RaAg (Cmcm) | anisotropic Eliashberg theory in r²SCAN | Tc within anisotropic Migdal-Eliashberg theory at the r2SCAN level 0.0 K
TbThSe2 (R-3m) | anisotropic Eliashberg theory in r²SCAN | Tc within anisotropic Migdal-Eliashberg theory at the r2SCAN level 3.5 K
rock-salt ScSe (Fm-3m) | anisotropic Eliashberg theory in r²SCAN | Tc within anisotropic Migdal-Eliashberg theory at the r2SCAN level 10.8 K
SrGaSn (P-6m2) | anisotropic Eliashberg theory in r²SCAN | Tc within anisotropic Migdal-Eliashberg theory at the r2SCAN level 0.4 K